Simulation summary

low-density amorphous structure of InGaZnO4 at 5.24 grams per cubic centimetre, In atom (with a share of the trapped electrons; neighbours O at 2.04 and 2.19 Å; nearest metal In at 2.86 Å; 1.75 Å from the defect) at an O vacancy (charge 0; the missing O was bonded to 2 In and 2 Zn; nearest metals In at 1.8 Å, In at 2.2 Å, Zn at 2.5 Å and Zn at 2.6 Å)
functional: r²SCAN
remark: not checked against measurements; a learned potential made the glass; with the core hole its sign may differ
initial-state In 1s binding-energy shift (relative to its element's mean in the defect-free film): 1.20 eV
initial-state In 1s binding-energy shift (relative to the same atom without the defect): 0.08 eV